{"compound": "initially adsorbate-free Cu(110) slab with Cl added at an areal density of 8.4 nm⁻²", "system": "recoil ejection of CuCl from the surface, CuCl kicked as a unit along the outward surface normal, shared ligands included, bound by 7 Cu-Cu, 1 Cu-Cl and 2 Cl-Cu bonds, Cu 1.82 Å below the topmost atom, 0.72 nm² supercell, T = 0 K, one 5.587 eV recoil trajectory", "method": "r²SCAN molecular dynamics", "maximum restoring force on CuCl [eV/Å]": 2.12, "vertical displacement of CuCl at maximum force [Å]": 0.610, "ejection angle from the surface normal as the CuCl clears the surface [°]": 29, "lateral KE of the ejected CuCl as it comes clear [eV]": 0.21, "rotational and vibrational kinetic energy of CuCl on leaving the surface [eV]": 0.20, "E_k(slab) when the CuCl gets clear of the surface [eV]": 0.57}